DFT results

Q: What does DFT-HSE06 give for zinc beryllium selenide (Zn3BeSe4) (P-43m)?
A: The calculated minimum vertical gap between the valence and conduction bands is 3.05 eV.

Task: estimate the DFT-HSE06 result for LuY2CuO6 (Cmme).
Answer: calculated minimum vertical gap between the valence and conduction bands 2.02 eV

Task: estimate the DFT-HSE06 result for Be2AsBr (I-42d).
Answer: calculated minimum vertical gap between the valence and conduction bands 3.12 eV

Task: estimate the DFT-HSE06 result for Al6Na8Si6O24S (P23).
Answer: calculated minimum vertical gap between the valence and conduction bands 4.28 eV